Compound; Case; Method; Remark; Result
vitreous Zr2Al2O7; reaction Zr-O + H2 → Zr-H + H-O of one molecule with one Zr-O bond, reaction at one typical 2.16 Å bond, where the attacked Zr has 6 O ligands and the departing O binds 1 Al and 2 Zr at 117° and 125° to that bond; r²SCAN+rVV10; a learned potential made the glass; zero-point vibrational energy correction for the pre-reactive complex with respect to the separated molecule and glass 0.20 eV
hydroxylated α-cristobalite SiO2(101) (single silanols, 4.9 OH/nm²); "band of the bend of OH bonded to Si (mixed with the Si-O stretch of OH bonded to Si; motion of the slab's own bonds; the higher in wavenumber of 2 such; one mode per cell) at the reacting site before the step O-HfCl3* + O → O-HfOCl2* + Cl (earlier: HfCl4 binds at O-H and loses Cl as HCl), 1.6 nm² supercell"; rev-vdW-DF2; such values missed their lab check in r2SCAN+rVV10; harmonic vibrational frequency 957 cm^-1
AlMe2(OiPr) adsorbed on bare wurtzite ZnO(10-10); non-dissociative adsorption, θ = 0.75 nm⁻²; r²SCAN+rVV10; "not checked against measurements; counts from the monomer, though the vapour can be largely dimers"; adsorption energy (negative if bound) -3.25 eV
first transition state in the aqueous cleavage of the Si-N bond of SiF2-NH in the ring SiF2NH(SiH2NH)3 (a cluster model of silicon nitride) by HF; "3 further explicit waters, etchant at 1 mol/L, associative path; at this point: Si-F forms and H transfer"; ωB97M-V/SMD//B3LYP-D4; -; "Wiberg bond order between the central Si and the leaving N 0.79; charge of the central Si in Knizia's intrinsic atomic orbital scheme 1.93 e; IAO charge on the leaving N -1.20 e; WBI(Si–F, forming) 0.15"
m-ZrO2; O vacancy paired with Ti at the Zr position, minimum-energy configuration at every charge state; HSE; "the supercell may bias an open shell's anisotropy; not checked against measurements"; "(+1/0) charge transition level above the VBM at -1.5% hydrostatic volume change 4.191 eV; (+1/0) charge transition level above the VBM at +1.5% hydrostatic volume change 4.213 eV; defect level E(+1/0) − E_v, (001) biaxial strain of -2% 4.322 eV; defect level E(+1/0) − E_v, (001) biaxial strain of +2% 4.137 eV; Fermi level above E_V at which the stable charge state changes between +1 and 0, at -1% strain under uniaxial stress along [100] 4.219 eV; Fermi level above E_V at which the stable charge state changes between +1 and 0, at +1% strain under uniaxial stress along [100] 4.173 eV"
S-doped 4H-SiC (P6₃mc, 3.0×10²¹ cm⁻³, 6.25% of C sites substituted); periodic neutral impurity centers of 3m symmetry, hexagonal site with a first shell of 4 Si, pristine r2SCAN lattice vectors, non-SOC calculation; LAK on r²SCAN geometries; "not checked against measurements; the structure may be peculiar to so small a cell; another form is close in energy, and other methods may prefer it"; "host-core-aligned shift of the valence band maximum (VBM) with doping -0.094 eV; spectral weight P_Km(k) of the valence band edge state 96 %; VBM weight on S 13 %"
amorphous In-Ga-O with In:Ga = 1:5; "O atom (bonded to 3 Ga; 3.86 Å from the defect) at an O vacancy with one H 3.0 Å away (charge -1; as H on metal; the missing O was bonded to 3 Ga; the metals nearest to the vacant site are Ga at 1.4 Å, Ga at 1.7 Å, Ga at 2.2 Å, Ga at 3.5 Å and Ga at 3.5 Å)"; r²SCAN; "not checked against measurements; a learned potential made the glass; metals trap two of the electrons, and in HSE06 such forms are almost never as stable as charge +1; includes a lasting rearrangement of the glass; without the cell's charged background, about 0.2 eV higher per unit of positive charge; with the core hole its sign may differ"; "O 1s binding energy shift without final-state effects, relative to the O average in the defect-free film 0.53 eV; O 1s binding energy shift in the initial-state approximation, relative to the same atom without the defect -0.06 eV"
periclase (MgO); Na at the Mg position, charge 0, spin 1/2, about Cs symmetry, nucleus: O with 5 Mg at 2.13 to 2.17 Å and 1 Na at 2.23 Å, with the most spin; HSE; "HSE06, which gave the structure, may spread the hole too far; its structure isn't quite that of the measured centre"; "principal component of A(¹⁷O) with the smallest absolute value 54.5 MHz; oxygen-17 hyperfine interaction tensor eigenvalue with the middle absolute value 55.0 MHz; ¹⁷O A-tensor eigenvalue of largest magnitude -201 MHz; core-polarization contribution to the ¹⁷O isotropic hyperfine coupling constant 72.3 MHz"